Calculated properties

[r2SCAN+U] CaNi2P4O14 (space group P1, No. 1): modulus of rigidity = 38.1 GPa, modulus of elasticity = 96.3 GPa, Poisson's ratio (μ) = 0.27, mass per unit volume = 3.38 g/cc, bulk modulus of elasticity = 64.6 GPa, universal anisotropy = 1.2
[DFT (r2SCAN)] tugtupite (AlBeNa4Si4O12Cl): modulus of rigidity = 36.2 GPa, modulus of elasticity = 90.8 GPa, Poisson's ratio (μ) = 0.25, mass per unit volume = 2.36 g/cc, bulk modulus of elasticity = 61.7 GPa, universal anisotropy = 0.21; vs measured: density 2.34 g/cm³ (tugtupite, X-ray density), bulk modulus 62 GPa (tugtupite)